A Ti atom (bonded to 5 N at 2.00 to 2.16 Å and 1 F at 2.17 Å; bonded to the added F; in the electrode's outer plane) at F on O's site (2.0 Å into the amorphous HfO2 from the electrode's outer plane) in a stack of amorphous HfO2 layer between (001)-oriented TiN electrodes was studied in r2SCAN ΔSCF (remark: atoms' shifts narrowly missed their lab check; one small model of the interface; the stack has a lower, rebuilt form), where its Ti 2p3/2 XPS peak position in binding energy (EF = 0, calibrated to one measured peak) equals 455.11 eV and its Ti 2p binding energy shift with respect to the average peak position within the electrode without the defect equals -0.07 eV.

A surface Ti atom (bonded to 5 N, and to N of the adsorbate; level with the adsorbate-free surface's top heavy atom; one of 3 alike) beside the adsorbed product of the step W(NtBu)2(NMe2)2 → W(NtBu)2(NMe2)* + NMe2* on clean TiN(100) slab (at a coverage of 0.86/nm²) was studied in RPBE ΔSCF on r2SCAN+rVV10 geometries (remark: its lab check passed, but had no case like this; its calibration, in a metal, may not carry over; the product may have lower forms), where its BE(Ti 2p3/2) relative to the Fermi edge with single-line experimental calibration equals 454.94 eV.

A surface Ti atom (bonded to 5 O, and to F of the adsorbate; 1.6 Å below the adsorbate-free surface's top heavy atom; one of 2 alike) beside reacted XeF2 (split into Xe (with no bond to the surface) and 2 × F (on Ti)) on OH-terminated anatase TiO2(001) (4.7 terminal OH nm⁻²) (at a coverage of 0.78/nm²) was studied in r2SCAN ΔSCF on r2SCAN+rVV10 geometries (remark: its lab check passed, but had no case like this; the real surface's full reconstruction is left out; its calibration, in a metal, may not carry over; other products may be lower; less sure for a transition metal in a compound), where its binding energy Eb of the titanium 2p3/2 level with respect to the vacuum level of the surface without adsorbates (calibrated to one measured line) equals 463.51 eV.

Within RPBE ΔSCF on r2SCAN+rVV10 geometries, a surface Ti atom (bonded to 9 Ti, and to O of the adsorbate; level with the adsorbate-free surface's top heavy atom; one of 6 alike) beside reacted RuO4 (split into ORu (on Ti) and 3 × O (on Ti)) on pristine Ti(0001) (at a coverage of 0.84/nm²) (remark: its lab check passed, but had no case like this; other products may be lower) is found to have a BE(Ti 2p3/2) relative to the Fermi edge with single-line experimental calibration of 453.88 eV and a Ti 2p3/2 CLS relative to the substrate component of 0.15 eV.

A Ti atom (in Cl3Ti; bonded to 3 Cl, and to 3 O of the surface) of the adsorbed product of the step O-H* + TiCl4 → O-TiCl3* + HCl on hydroxylated β-Ga2O3(010) (5.8 terminal OH/nm², 5.8 bridging OH/nm²) (at a coverage of 0.73/nm²) was studied in PBEsol ΔSCF on r2SCAN+rVV10 geometries (remark: its lab check passed, but had no case like this; its calibration, in a metal, may not carry over; the product may have lower forms; less sure, as electrons probably drifted into a level that the hole pulls down; less sure for a transition metal in a compound), where its binding energy Eb of the titanium 2p3/2 level with respect to the vacuum level of the surface without adsorbates (calibrated to one measured line) equals 462.87 eV.

A Ti atom (bonded to 4 N, and to Ge of the surface) of intact adsorbed Ti(NMe2)4 on clean Ge(100)-p(2×2) with buckled dimers (at a coverage of 0.78/nm²) was studied in HSE06 ΔSCF on r2SCAN+rVV10 geometries (remark: its lab check passed, but had no case like this; its calibration, in a metal, may not carry over; less sure, as electrons probably drifted into a level that the hole pulls down; less sure for a transition metal in a compound), where its binding energy Eb of the titanium 2p3/2 level with respect to the vacuum level of the surface without adsorbates (calibrated to one measured line) equals 460.44 eV.